{"compound": "YTaGe", "space_group": "I4/mmm", "system": "Nb substituting for Ta, 1 in 10", "method": "r2SCAN", "substitutional energy [eV]": -0.18}
{"compound": "Al", "space_group": "P4132, #213", "system": "Zn_Al center (site 1 of 2), 1 of 40 replaced", "method": "HSE06", "remark": "doubtful", "electronic density of states near the Fermi level (within about 0.4 eV) [states/eV per atom]": 0.339}
{"compound": "Ta2Mo5C3N4", "space_group": "P-6m2", "method": "r2SCAN+SOC", "electronic density of states near the Fermi level (within about 0.4 eV) [states/eV per atom]": 0.408}
{"compound": "ZrNbMn4", "space_group": "P-3m1", "system": "(10-10) surface, 12.5 Å film", "method": "HSE06", "remark": "doubtful: it includes the strain energy of another functional's geometry", "specific surface energy [J/m²]": 2.07}
{"compound": "Ba8Pd3Cu", "space_group": "R-3m, #166", "system": "neutral Pd_i center, 24 atoms/cell", "method": "HSE06", "electronic density of states near the Fermi level (within about 0.4 eV) [states/eV per atom]": 0.568}
{"compound": "Fe2Pt4Pd3", "space_group": "C2/m", "system": "(100) surface, 8.2 Å film", "method": "SevenNet-0 (machine-learned potential)", "specific surface energy [J/m²]": 1.66}
{"compound": "Sr2IrAuIn4", "space_group": "Amm2", "system": "neutral Au-on-Ir antisite, 32-atom cell", "method": "r2SCAN", "electronic density of states near the Fermi level (within about 0.4 eV) [states/eV per atom]": 0.432}
{"compound": "Ba2TiSnO6", "space_group": "Pmm2, #25", "system": "P_O center (site 1 of 5), 1 of 24 replaced", "method": "r2SCAN+rVV10", "substitutional energy [eV]": 7.72}
{"compound": "lacroixite (NaAlPO4F)", "system": "neutral Va_F center, 48-atom cell, chemical potentials of the pure elements", "method": "HSE06", "defect formation energy [eV]": 6.86}
{"compound": "Ti8Ir2AgAu", "space_group": "I4/mmm, #139", "method": "MS2", "remark": "doubtful: it includes the strain energy of another functional's geometry", "formation energy per atom [eV/atom]": -0.48}
{"compound": "ordered Sn0.1875Si0.8125", "space_group": "Cm, #8", "system": "neutral Va_Si center (site 5 of 13), 32 atoms/cell", "method": "r2SCAN", "mean outward displacement of first-shell atoms from the defect site [Å]": -0.617, "max. displacement of host atoms [Å]": 2.476}
{"compound": "MnFe4(001) slab", "space_group": "I4/mmm, #139", "system": "14.0 Å thin film", "method": "PBEsol", "electronic density of states near the Fermi level (within about 0.2 eV) [states/eV per atom]": 1.304, "near-E_F spin polarization [%]": 14.26, "highest spin moment of any atom [μB]": 2.862}
{"compound": "gamma-TiAl", "system": "La_Ti center, 1 of 16 replaced", "method": "PBEsol", "electronic density of states near the Fermi level (within about 0.4 eV) [states/eV per atom]": 0.902}
{"compound": "HfZrS2Se2", "space_group": "Pm, #6", "method": "r2SCAN+D3(BJ)", "remark": "doubtful", "electron effective mass [m0]": 0.62}
{"compound": "Mg2YIn3(100) slab", "space_group": "Cmmm, #65", "system": "9.0 Å thin film", "method": "r2SCAN", "electronic density of states near the Fermi level (within about 0.2 eV) [states/eV per atom]": 0.575}
{"compound": "La2HfO5", "space_group": "C2/c", "system": "Cl substituting for O (site 1 of 3), 2.5% Cl", "method": "BLYP", "total spin moment per cell [μB]": 1, "highest spin moment of any atom [μB]": 0.144}
{"compound": "PdAuBi4(010) slab", "space_group": "P21/c, #14", "system": "6.8 Å thin film", "method": "PBEsol", "specific surface energy [J/m²]": 0.58}
{"compound": "gamma-Ti3O5", "system": "Ge_O center (site 1 of 3), 1 of 20 replaced", "method": "optB88-vdW", "remark": "doubtful: the average over energy may be far from the value at the Fermi level itself, and can even change the other way", "electronic density of states near the Fermi level (within about 0.4 eV) [states/eV per atom]": 0.650}
{"compound": "Pt5S3Se5Te2", "space_group": "P3m1", "system": "Bi substituting for Se (site 5 of 5), 20% Bi", "method": "optPBE-vdW", "electronic density of states near the Fermi level (within about 0.4 eV) [states/eV per atom]": 0.332}
{"compound": "Mo6IrCu", "space_group": "Pm-3", "system": "Ag substituting for Cu, 1 in 4", "method": "r2SCAN", "substitutional energy [eV]": 1.04}
{"compound": "MgYAu2Zn2", "space_group": "P-3m1", "system": "(11-20) surface, 4.4 Å film", "method": "r2SCAN+D3(BJ)", "electronic density of states near the Fermi level (within about 0.2 eV) [states/eV per atom]": 0.667}
{"compound": "Ba2ScFeO6", "space_group": "Fm-3m", "system": "neutral O interstitial, 40-atom cell", "method": "r2SCAN+rVV10", "remark": "not the ground state", "total spin moment per cell [μB]": 12, "highest spin moment of any atom [μB]": 2.408}
{"compound": "Fe8Al", "space_group": "I4/mmm, #139", "system": "neutral Al_Fe center (next to 2 Al and 12 Fe), 27 atoms/cell", "method": "LDA", "electronic density of states near the Fermi level (within about 0.4 eV) [states/eV per atom]": 0.957, "near-E_F spin polarization [%]": -6.03, "highest spin moment of any atom [μB]": 2.301}
{"compound": "CaNi8", "space_group": "I4/mmm, #139", "system": "neutral Va_Ni center (next to 1 Ca and 11 Ni), 27 atoms/cell", "method": "r2SCAN", "electronic density of states near the Fermi level (within about 0.4 eV) [states/eV per atom]": 1.059, "near-E_F spin polarization [%]": -70.38, "total spin moment per cell [μB]": 14.25, "highest spin moment of any atom [μB]": 0.754}
{"compound": "TiRh2Si(100) slab", "space_group": "I4/mmm, #139", "system": "3.9 Å thin film", "method": "HSE12s+SOC", "E_vac − E_F [eV]": 4.04}
{"compound": "Ca3Ag2Zn(100) slab", "space_group": "Cmmm, #65", "system": "5.1 Å thin film", "method": "PBEsol", "specific surface energy [J/m²]": 0.65}
{"compound": "TiSnGe2O8", "space_group": "Immm", "method": "SCAN", "remark": "doubtful: it includes the strain energy of another functional's geometry", "formation energy per atom [eV/atom]": -2.22}
{"compound": "FeMoO4", "space_group": "F-43m, #216", "system": "W_Mo center, 1 of 4 replaced", "method": "PBEsol", "electronic density of states near the Fermi level (within about 0.4 eV) [states/eV per atom]": 0.376, "near-E_F spin polarization [%]": -100, "total spin moment per cell [μB]": 16, "highest spin moment of any atom [μB]": 3.274}
{"compound": "InNiGe", "space_group": "F-43m", "system": "(110) surface, 10.4 Å film", "method": "PBEsol", "specific surface energy [J/m²]": 1.06}
{"compound": "Sr5Au4Ge", "space_group": "P4/mmm, #123", "system": "La_Sr center (site 3 of 3), 1 of 20 replaced", "method": "r2SCAN", "remark": "doubtful", "substitutional energy [eV]": -0.36}
{"compound": "ordered MoSe0.5Te1.5", "space_group": "P2/m, #10", "method": "MS-PBEl", "theoretical direct band gap [eV]": 0.960}
{"compound": "La4Hf3", "space_group": "I4/mmm, #139", "method": "MS0", "V/N [Å³ per atom]": 28.8}